Computed values

With r2SCAN+rVV10 with independent particles and HSE06's gap, where absorption reaches 1 per μm, we obtain for Mg2IrH5 (Cmcm) (gap: HSE06, wavelength: 589, thickness: 500) (remark: by direct transitions alone, 1.71 eV above the indirect gap) an absorption onset (α = 1 μm⁻¹) of 2.78 eV.

With r2SCAN+rVV10 with independent particles and HSE06's gap, where absorption reaches 1 per μm, we obtain for AsKZn (P63/mmc, hexagonal) (gap: HSE06, wavelength: 800, thickness: 500) an absorption onset (α = 1 μm⁻¹) of 1.26 eV.

Calculations on Ag2LiS3Sb (Cc, monoclinic) (gap: HSE06, wavelength: 589, thickness: 500) with r2SCAN+rVV10 with independent particles and HSE06's gap, where absorption reaches 1 per μm (remark: by direct transitions alone, 0.46 eV above the indirect gap) yield an absorption onset (α = 1 μm⁻¹) of 2.74 eV.

With r2SCAN+rVV10 with independent particles and HSE06's gap, where absorption reaches 1 per μm, we obtain for Cl2ILa2 (C2/m, monoclinic) (gap: HSE06, wavelength: 589, thickness: 500) (remark: by direct transitions alone, 0.08 eV above the indirect gap) an absorption onset (α = 1 μm⁻¹) of 0.85 eV.